Within r²SCAN, a free-standing (110) nanofilm (thickness 1.21 nm) of rhodium in Fm-3m (thickness: 9 atomic layers, adsorbate: Cl (ordered, top side only), coverage: 9.8 atoms/nm²) (remark: magnetic here, unlike the bulk, perhaps spuriously) is found to have a relaxed d_1,2 (top layer = 1) of 1.365 Å, a relaxed d_2,3 (top layer = 1) of 1.317 Å and a relaxed d_3,4 (top layer = 1) of 1.349 Å. Within r²SCAN, a Ga atom (bonded to 4 O at 1.82 to 2.05 Å) in InGaZnO₄ in the amorphous phase (sample 2, generated by quenching, no defect introduced) (remark: such values missed their lab check; a learned potential made the glass) is found to have a ⁷¹Ga quadrupole coupling C_Q (eQV_zz/h) of 28.2 MHz and a η (EFG) of 0.23. Within HSE06 on r2SCAN geometries, a Zn atom (neighbours O at 1.88, 1.93 and 1.99 Å; H at 1.61 Å; nearest metal In at 2.94 Å; 1.61 Å from the defect) at interstitial H (charge 0; as H on metal; nearest metals Zn at 1.6 Å, Zn at 1.7 Å, Zn at 1.9 Å, Zn at 3.2 Å and Zn at 3.2 Å) in amorphous In-Ga-Zn oxide (In:Ga:Zn = 2:1:3) (remark: a learned potential made the glass; the structure isn't a minimum in HSE06; the isotropic part lacks core polarization; this form is never the stable one in HSE06) is found to have an isotropic HFCC of ⁶⁷Zn of 24.2 MHz, a smallest-magnitude ⁶⁷Zn A-tensor principal component of 12.1 MHz, a ⁶⁷Zn hyperfine principal value (intermediate in magnitude) of 15.4 MHz and a principal ⁶⁷Zn hyperfine coupling constant of largest magnitude of 45.3 MHz. Within rev-vdW-DF2, ScCl₃* + AlI₂* → AlClI₂* + ScCl₂* on Al₃Sc(111) (Al/Sc termination) (remark: this method puts whole depositions too far uphill) is found to have a reaction energy for separately adsorbed reactants and products of 0.64 eV. the decomposition of the HCl adsorbate to Cl and H adatoms on mixed Hf/N-terminated HfN(100) was studied in RPBE//rev-vdW-DF2 (remark: probably too high; no saddle, as the path falls straight to the products; a reactant or product has no intact minimum), where its E_max(proposed path) − E(gas-phase reactant) equals -0.01 eV. a free-standing ZrO₂ slab (parent phase: polar orthorhombic Pca21, orientation: (011), cation layers: 8) (polarization along c, 1 Cl⁻ adsorbed on the positive surface and 1 H⁺ on the negative surface per 38 Å² cell) was studied in r2SCAN on r2SCAN+rVV10 geometries (remark: not checked against measurements), where its E_surf (mean of both faces, relative to the crystal and free HCl at 0 K) equals 1.04 J/m², its formation energy relative to monoclinic P21/c bulk and gas-phase HCl at 0 K equals 358.0 meV per cation and its E(parent bulk) − E(monoclinic P21/c bulk) equals 50.0 meV per cation. wurtzite AlN with B on 20.8% of the cation sites (stress-free, one quasi-random Al38B10N48 cell, lowest unconstrained path found for polarization reversal in 48 formula units) was studied in LDA (remark: not checked against measurements), where its energy barrier to polarisation reversal, ΔE_b equals 90.1 meV per formula unit. Within r2SCAN + Boltzmann transport with a constant relaxation time, Ba₃Cd₂As₄ in C2/m (r2SCAN-optimized geometry with lattice parameters b < c < a) (remark: this method missed its lab check on Hall coefficients for a constant mean free path; without dispersion, so weakly bound layers or chains may lie too far apart; its Fermi surface is small, so slight doping could change this greatly; it has a gap, or nearly one, in some functional, so may be no metal; a component's sign depends on the scattering that is assumed; so anisotropic that a polycrystal's value can lie far from the mean) is found to have a directional mean of the ordinary Hall coefficient for ω_cτ ≪ 1 at 295 K (R_H < 0 for electrons) of 139 ×10⁻¹⁰ m³/C. Within scalar-relativistic r2SCAN, an isolated Mn⁰–Ta⁰ atom pair (different orbitals for different spins, lowest state found) is found to have a ⟨S**2⟩ at r = 1.3 Å of 0.20, a ⟨S**2⟩ at r = 1.4 Å of 0.13, a ⟨S**2⟩ at r = 1.5 Å of 0.01, a ⟨S**2⟩ at r = 1.6 Å of 0.00, a ⟨S**2⟩ at r = 1.8 Å of 1.51 and a ⟨S**2⟩ at r = 2 Å of 2.85. Within rev-vdW-DF2, CH3CH2CH2CH3 adsorbed on Ni/Si-terminated NiSi(010) (axes b < a < c) is found to have a ΔE_ZPE upon adsorption of -0.01 eV, a Bader charge on the adsorbate (net) of -0.04 e, a work function change upon adsorption at one adsorbate per 1.16 nm² of -0.28 eV and a wavenumber of the stiffest harmonic adsorbate mode of 3006 cm⁻¹. A silicon-for-hafnium substitution (Si_Hf) in HZO in P2₁ (alloy with ordered site occupancies) was studied in r²SCAN (remark: this charge state isn't settled), where its closest silicon–oxygen distance, charge state +4 equals 1.70 Å, its magnitude of the Si displacement from its lattice site for defect charge +4 equals 0.74 Å, its closest silicon–oxygen distance, charge state +3 equals 1.70 Å, its magnitude of the Si displacement from its lattice site for defect charge +3 equals 0.74 Å, its closest silicon–oxygen distance, charge state +2 equals 1.68 Å and its magnitude of the Si displacement from its lattice site for defect charge +2 equals 0.53 Å. The band of the O-H stretch of weakly hydrogen-bonded OH bonded to two Al (2 modes per cell) at the reacting site after the step O-H* + SiMe3(NMe2) → O-SiMe3* + HNMe2 on hydroxylated α-Al2O3(0001), with 15.3 bridging OH per nm² (1.4 nm² cell) was studied in r2SCAN+rVV10 (remark: the product may have lower forms), where its avg. bond length (stretching bonds) equals 0.956 Å, its axial component of the bond's Cartesian interatomic force constant equals 50.7 eV/Å² and its H···C hydrogen-bond length equals 2.24 Å. an isolated Ar⁰–Kr⁰ atom pair (state: lowest found, energy reference: free atoms) was studied in scalar-relativistic ωB97M-V (remark: the same calculation in r2SCAN missed its lab check on noble gases' repulsion below 80 eV), where its interaction energy ΔE_int at 0.5 Å equals 1247.0 eV, its interaction energy ΔE_int at 0.6 Å equals 711.0 eV, its interaction energy ΔE_int at 0.7 Å equals 445.5 eV, its interaction energy ΔE_int at 0.8 Å equals 295.7 eV, its interaction energy ΔE_int at 0.9 Å equals 201.1 eV and its interaction energy ΔE_int at 1 Å equals 137.7 eV. Within ωB97M-V//ωB97X-D3(BJ), NiI⁺ → I⁺ + Ni (gas phase) (remark: not checked against measurements; includes a large, rough spin-orbit shift; the double hybrid and the other functionals disagree; a ground state's spin is unsure) is found to have an energy of dissociation at 0 K of 4.69 eV. Within r2SCAN ΔSCF on r2SCAN+rVV10 geometries, an O atom (bonded to 3 Mo of the surface) of reacted N2O (split into N2 (on Mo) and O (on Mo)) on (110) surface of molybdenum with a 2×1 superstructure of oxygen in threefold hollows at half-monolayer coverage (θ = 0.89 nm⁻²) (remark: other products may be lower) is found to have an O 1s core-electron binding energy (CEBE) from E_F on a scale anchored to one measured line of 530.05 eV. The boron interstitial (Bᵢ) in tetragonal germanium dioxide (in the most stable geometry along its diffusion pathway) was studied in HSE06 (remark: not checked against measurements), where its P_min (q = +3, E_F at VBM), lowest principal value of the elastic dipole tensor P_ij (P > 0 for expansion) equals 13.4 eV, its middle principal elastic dipole moment at charge +3, Fermi level at VBM (sign convention: positive expands the crystal) equals 13.4 eV and its P_max(q = +3, E_F = E_VBM), largest eigenvalue of the elastic dipole tensor (positive = expansion) equals 15.4 eV. the reaction Al(CH3)2ClF* → Al(CH3)ClF* + CH3* on Al/Rh-terminated RhAl(110) was studied in r2SCAN+rVV10//rev-vdW-DF2 (remark: the same calculation in rev-vdW-DF2 missed its lab check; an earlier saddle may be higher), where its barrier height from the adsorbed reactant to the transition state equals 0.09 eV. Within DD-r2SCAN, Y on Si's site in diamond cubic Si in Fd-3m (net spin 1 μB at charge 0 and 0 μB at charge -1) is found to have a generalised configuration coordinate offset ΔQ between the 0 and -1 charge states of 4.07 amu^½ Å and a maximum ionic displacement between the 0 and -1 charge states of 0.35 Å. Within PBEsol on HSE06 geometries, an O vacancy with 2 N in place of 2 O beside it (charge 0; 1.1 Å into the amorphous InGaZn4O7 from the interface; nearest its centre are Zn at 1.2 Å, N at 1.6 Å and N at 1.9 Å) in a stack of bilayer of a-HfO₂ on top of a-InGaZn₄O₇ (remark: atoms' shifts narrowly missed their lab check; one small model of the interface; includes a wider rearrangement of the stack) is found to have a defect-induced initial-state ΔE_B(O 1s) for one atom at a distance of 3.5 Å from the defect center of -0.03 eV, a defect-induced initial-state ΔE_B(Zn 2p) for one atom at a distance of 3.6 Å from the defect center of -0.17 eV, a defect-induced initial-state ΔE_B(O 1s) for one atom at a distance of 3.7 Å from the defect center of 0.06 eV, a defect-induced initial-state ΔE_B(O 1s) for one atom at a distance of 3.9 Å from the defect center of -0.03 eV, a defect-induced initial-state ΔE_B(O 1s) for one atom at a distance of 4.0 Å from the defect center of -0.20 eV and a defect-induced initial-state ΔE_B(O 1s) for one atom at a distance of 4.4 Å from the defect center of -0.07 eV. Within RPBE//rev-vdW-DF2, Cu(iPr-amd) adsorbed on Al-terminated θ-CuAl2(001) precovered with 6.6 CH3 per nm² (1.83 nm² cell, iPr-amd: N,N'-diisopropylacetamidinate) (remark: the same calculation in rev-vdW-DF2 missed its lab check on clean surfaces; the surface itself rearranges; the layer rearranges into a higher form than its reference, and a lower one may exist) is found to have a surface binding energy of the adsorbate, E_b (negative if bound) of -0.35 eV and an adsorption energy relative to that on the clean surface (positive = destabilized) of 2.52 eV. Within RPBE, NH₂(ads) on clean Cu(111) (undissociated, 1.14 molecules/nm²) (remark: the same calculation in r2SCAN+rVV10 missed its lab check) is found to have an adsorption energy, negative when adsorption is favourable of -1.98 eV. W_Ga with added F near the a-Al₂O₃/a-InGaZnO₄ interface (within non-crystalline InGaZnO₄, 2.4 Å from interface no. 1) was studied in HSE06 (remark: one site in one model; includes a wider rearrangement of the stack; not checked against measurements), where its E_b(F) referenced to F interstitial 6.3 Å inside a-InGaZnO₄, bound > 0, E_F = E_V of a-InGaZnO₄ equals -1.06 eV, its E_bind (> 0 if bound) relative to interstitial F 6.3 Å into amorphous InGaZnO₄, E_F at mid-gap (a-InGaZnO₄) equals 1.56 eV and its F binding energy relative to interstitial F 6.3 Å into a-InGaZnO₄, positive if bound, E_F at the CBM of a-InGaZnO₄ equals 1.70 eV. Within CCSD(T)//PBE0-D3(BJ), the gas-phase reaction Ti(NHEt)(NMe2)3 → TiH(NMe2)3 + HN=CHMe (remark: not checked against measurements; the saddle lies below the separated products) is found to have an enthalpy of activation, ΔH‡, at T = 298 K for one step of 173.6 kJ mol⁻¹. Within r²SCAN, cobalt disilicide in Fm-3m (CaF2 structure, [100] tensile test at a constant negative hydrostatic pressure of magnitude 2 GPa, other stresses relaxed, stress and strain zeroed at that pressure) (remark: run without spin, though a magnetic state lies lower at the highest stress; past the first instability in r2SCAN) is found to have a ρv² of the slowest elastic wave at 15% elongation of 12.5 GPa, a ρv² of the slowest elastic wave at 17.5% elongation of 8.4 GPa, a ρv² of the slowest elastic wave at 20% elongation of 10.1 GPa, a ρv² of the slowest elastic wave at 30% elongation of 53.5 GPa and a ρv² of the slowest elastic wave at 47.5% elongation of 10.5 GPa. the second intermediate in the aqueous cleavage of the Si-O bond of Si(OH)2F-OSiH3 (a cluster model of SiO2) by two HF (3 further explicit waters, etchant at 1 mol/L, its parts already together, associative path; at this point: adduct) was studied in ωB97M-V/SMD//B3LYP-D4, where its Wiberg bond index (WBI) for the Si-O bond to the departing group equals 0.69, its IAO charge on the central Si atom equals 1.97 e and its q_IAO(leaving O) equals -1.02 e. Within r²SCAN, silver diffusing by the vacancy mechanism in tantalum in Im-3m (substitutional on the Ta site, paired with V_Ta) is found to have a Bader charge on Ag in the most stable configuration of -1.15 e, a magnetic moment of Ag in the lowest-energy state of 0.0 μ_B, a defect relaxation volume in the ground state of -8.8 Å^3 and a d_min(Ag-Ta) in the lowest-energy configuration of 2.89 Å. Within ωB97M-V//ωB97X-D3(BJ), the dissociation of SF₂Br⁻ into SF₂⁻ and Br in the gas phase (remark: not checked against measurements) is found to have an energy of dissociation at 0 K of 2.61 eV. Within scalar-relativistic PBE0, an isolated P⁰–S⁰ atom pair (state: lowest found, energy reference: free atoms) (remark: not checked against measurements) is found to have an interaction energy ΔE_int at 0.125 Å of 11994.1 eV, an interaction energy ΔE_int at 0.15 Å of 8763.5 eV, an interaction energy ΔE_int at 0.2 Å of 5070.9 eV, an interaction energy ΔE_int at 0.25 Å of 3186.9 eV, an interaction energy ΔE_int at 0.3 Å of 2155.1 eV and an interaction energy ΔE_int at 0.35 Å of 1557.5 eV. Within r2SCAN+rVV10, the reaction [C2H3O2]* + Ru(dmbd)(CO)3 → [C2H3O2]Ru(dmbd)(CO)2* + CO (Ru(dmbd)(CO)3 = tricarbonyl(2,3-dimethylbutadiene)ruthenium) at a full inhibitor layer of acetic acid (bound by AcOH + NH2* → C2H3O2* + NH3; 4.3 per nm²), less one molecule per cell, on NH₂/NH-terminated amorphous Si₃N₄ (4.3 NH₂/nm², 4.3 NH/nm²) (A = 1.16 nm² per cell) (remark: an unconfirmed saddle; one patch of a glass that a learned potential made; the slab has a lower form) is found to have a Bader charge on the reacting O atom in the transition state of -1.24 e, a Bader charge on the reacting Ru atom in the transition state of 0.87 e and a Bader charge on the reacting C atom in the transition state of 1.12 e. Within ωB97M-V//ωB97X-D3(BJ), the RuCl(CO)₃⁻ + CO⁺ ion-pair channel of gas-phase RuCl(CO)₄ under electron impact (remark: not checked against measurements) is found to have a 0 K thermochemical threshold energy of 12.54 eV. gaseous SiMe3F (name: fluorotrimethylsilane) was studied in binary-encounter-Bethe (BEB) theory on Hartree-Fock orbitals with an ωB97M-V threshold (remark: not checked against measurements), where its electron-impact total ionization cross section (TICS) at 12 eV equals 0.256 Å², its electron-impact total ionization cross section (TICS) at 15 eV equals 0.968 Å², its electron-impact total ionization cross section (TICS) at 20 eV equals 3.65 Å², its electron-impact total ionization cross section (TICS) at 30 eV equals 7.84 Å², its electron-impact total ionization cross section (TICS) at 50 eV equals 11.5 Å² and its electron-impact total ionization cross section (TICS) at 70 eV equals 12.3 Å². Within r2SCAN-D4/SMD//B3LYP-D4 with 12 explicit outer waters, the aqueous equilibrium [VOF2(H2O)3]⁺ ⇌ [VOF2(OH)(H2O)2] + H⁺ (remark: the same calculation in ωB97M-V/SMD missed its lab check; the method's mean absolute error on like measurements is 2.6 log units; a species may have a lower form) is found to have a pK_a at 25 °C of -0.6.